Computed values

Task: estimate the LDA result for V4N [Pm-3m].
Answer: density of states N(E) averaged over approximately E_F ± 0.4 eV 1.186 states/eV per atom

Task: estimate the r²SCAN result for Pt_Ir in Y2IrPd3Ga4 [P-4m2] (sublattice concentration 1/4).
Answer: density of states N(E) averaged over approximately E_F ± 0.4 eV 0.511 states/eV per atom

Q: What does WC give for Ta_Nb in NbIr2Rh [P4/mmm] (Ta doping level: 12.5%)?
A: The density of states N(E) averaged over approximately E_F ± 0.4 eV is 0.475 states/eV per atom.

Task: estimate the TASK result for neutral Ti_Ir in Ti3Ir2Ga3 [P-62m] (24-atom simulation cell).
Answer: density of states N(E) averaged over approximately E_F ± 0.4 eV 0.582 states/eV per atom

Q: What does HSEsol give for Ti7V3Si6 [P-62m]?
A: The density of states N(E) averaged over approximately E_F ± 0.4 eV is 0.363 states/eV per atom, the spin polarization P close to the Fermi level is 1.24 % and the largest on-site spin moment is 1.616 μ_B.

Q: What does SG4 give for C_S in Y6CuSe3S2 [C2/m] (sublattice concentration 1/8)?
A: The density of states N(E) averaged over approximately E_F ± 0.4 eV is 0.440 states/eV per atom.

Task: estimate the SG4 result for Ir29PtAl6 [Cmmm].
Answer: density of states N(E) averaged over approximately E_F ± 0.4 eV 0.869 states/eV per atom

Task: estimate the r2SCAN+rVV10 result for Zr_Hf in HfMn2Ga5 [C2/m] (sublattice concentration 1/4).
Answer: density of states N(E) averaged over approximately E_F ± 0.4 eV 0.342 states/eV per atom, spin polarization P close to the Fermi level -15.24 %, M_tot per cell 24.01 μ_B and largest on-site spin moment 3.283 μ_B

Q: What does BEEF-vdW give for Ge substituting for Ir in B2 IrAl [Pm-3m] (1 in 16)?
A: The density of states N(E) averaged over approximately E_F ± 0.4 eV is 0.289 states/eV per atom.

Q: What does optB88-vdW give for Ta_In in Bi2Te3-type diindium tritelluride [R-3m] (Ta doping level: 7.14%)?
A: The density of states N(E) averaged over approximately E_F ± 0.4 eV is 0.356 states/eV per atom.

Q: What does HSE06 give for neutral Zr_Zn in ZrAgZnSn [Pmmm] (32-atom simulation cell)?
A: The density of states N(E) averaged over approximately E_F ± 0.4 eV is 0.311 states/eV per atom.

Q: What does r²SCAN give for Sc4AgCu2Al [R-3m]?
A: The density of states N(E) averaged over approximately E_F ± 0.4 eV is 0.719 states/eV per atom.

Task: estimate the PBEsol result for Cu substituting for Fe in FePtNi2 [P4/mmm] (1 in 8).
Answer: density of states N(E) averaged over approximately E_F ± 0.4 eV 0.879 states/eV per atom, spin polarization P close to the Fermi level -44.66 %, M_tot per cell 34.6 μ_B and largest on-site spin moment 3.026 μ_B

Q: What does BEEF-vdW give for ordered V2Mo0.75W0.25Ni [I4/mmm]?
A: The density of states N(E) averaged over approximately E_F ± 0.4 eV is 1.235 states/eV per atom.

Q: What does MS0 give for neutral V_Mg in MgTiPd [P4/nmm] (54-atom simulation cell)?
A: The density of states N(E) averaged over approximately E_F ± 0.4 eV is 0.558 states/eV per atom.

Q: What does PBEsol give for Fe_Co (next to 8 Co and 4 Rh) in Rh4Co5 [I4/mmm] (sublattice concentration 1/15)?
A: The density of states N(E) averaged over approximately E_F ± 0.4 eV is 1.467 states/eV per atom, the spin polarization P close to the Fermi level is -12.07 %, the M_tot per cell is 28.42 μ_B and the largest on-site spin moment is 2.499 μ_B.

Task: estimate the PBEsol result for MgGa12 [Im-3].
Answer: density of states N(E) averaged over approximately E_F ± 0.4 eV 0.383 states/eV per atom

Task: estimate the HSE06 result for Zr_Ga in chromium gallium carbide MAX phase [P6_3/mmc] (sublattice concentration 1/8).
Answer: density of states N(E) averaged over approximately E_F ± 0.4 eV 0.393 states/eV per atom

Q: What does r²SCAN give for ordered Ta0.75Nb0.25Rh3 [Im-3m]?
A: The density of states N(E) averaged over approximately E_F ± 0.4 eV is 0.566 states/eV per atom and the formation energy referenced to the Pm-3m phases of TaRh3 and NbRh3 is 0.593 meV per atom.

Task: estimate the BEEF-vdW result for Hf2TiVTa4Ge4 [Amm2].
Answer: density of states N(E) averaged over approximately E_F ± 0.4 eV 0.568 states/eV per atom

Q: What does r²SCAN give for Ca3Ni4Si4 [I-43m]?
A: The density of states N(E) averaged over approximately E_F ± 0.4 eV is 0.504 states/eV per atom.

Q: What does PBEsol give for neutral V_Pd in HfRhPdSn [F-43m] (32-atom simulation cell)?
A: The density of states N(E) averaged over approximately E_F ± 0.4 eV is 0.606 states/eV per atom.

Task: estimate the HSE06 result for a neutral V vacancy (next to 1 Ti and 13 V) in TiV7 [R-3m] (32-atom cell).
Answer: density of states N(E) averaged over approximately E_F ± 0.4 eV 1.056 states/eV per atom

Task: estimate the r2SCAN+D3(BJ) result for PdSeS [P3m1].
Answer: density of states N(E) averaged over approximately E_F ± 0.4 eV 0.335 states/eV per atom and formation energy referenced to the P-3m1 phases of PdSe2 and PdS2 5.109 meV per atom

Task: estimate the r2SCAN+rVV10 result for Nb5Fe4Si4 [I4/m].
Answer: density of states N(E) averaged over approximately E_F ± 0.4 eV 0.628 states/eV per atom

Task: estimate the SCAN+rVV10 result for CaMg2Rh [Pnma].
Answer: density of states N(E) averaged over approximately E_F ± 0.4 eV 0.457 states/eV per atom

Task: estimate the r2SCAN+D3(BJ) result for neutral V_Se (site 5 of 8) in ordered Hf0.8Zr0.2Se1.6Te0.4 [P3m1] (45-atom simulation cell).
Answer: density of states N(E) averaged over approximately E_F ± 0.4 eV 0.275 states/eV per atom

Task: estimate the HSE06 result for Fe_Nb in WC-type niobium mononitride (sublattice concentration 1/18).
Answer: density of states N(E) averaged over approximately E_F ± 0.4 eV 0.073 states/eV per atom, spin polarization P close to the Fermi level 35.09 %, M_tot per cell 2.917 μ_B and largest on-site spin moment 3.340 μ_B

Q: What does LDA give for ScZr3Zn8 [P3m1]?
A: The density of states N(E) averaged over approximately E_F ± 0.4 eV is 0.946 states/eV per atom.

Q: What does HSE12s give for neutral V_Au in Mg2AuAg [P4/mmm] (32-atom simulation cell)?
A: The density of states N(E) averaged over approximately E_F ± 0.4 eV is 0.248 states/eV per atom.

Q: What does HSE06 give for Ag_Pt (9-fold site) in HfPt2NiSi4 [Pm] (sublattice concentration 1/8)?
A: The density of states N(E) averaged over approximately E_F ± 0.4 eV is 0.270 states/eV per atom.

Task: estimate the HSE03 result for In_Mg in Mg3Pd2AuGa3 [P-62m] (sublattice concentration 1/9) (remark: doubtful).
Answer: density of states N(E) averaged over approximately E_F ± 0.4 eV 0.247 states/eV per atom